We ran r²SCAN on Ge₅ILa₈ (#82) and found that its first-stage gravimetric Mg uptake capacity is 1.1 %. When Ca2Ni6P5 (I4/mmm) is calculated with r²SCAN, the first-stage gravimetric Mg uptake capacity is 4.1 %. When Ge₂SbTeZr₂ (#99) is calculated with r2SCAN+rVV10, the first-stage gravimetric Mg uptake capacity is 4.2 %. When CuNbTe₂ (#11) is calculated with r²SCAN, the first-stage gravimetric Mg uptake capacity is 3.9 %.